Computed values

MEAM (force field) predicts that CoNi$_4$ [R$\bar{3}$m] has a lowest optical-branch frequency at the BZ center (negative for an imaginary mode) of 91.78 cm^-1.
PBEsol gives a neutral In-site vacancy (site 4 of 5) in In$_5$Al$_3$As$_8$ [Cm] (32-atom cell, chemical potentials of the pure elements) (remark: doubtful) a formation energy of 3.32 eV.
PBEsol gives BaNCOI [Pnma] a theoretical largest eigenvalue gap in the neighborhood of the Fermi level of 4.483 eV and a theoretical ε(lowest unoccupied) − ε(highest occupied) of 4.483 eV.
PBEsol gives K$_4$Ca$_4$AsP$_3$ [I4mm] an effective mass of electrons of 0.28 m_0.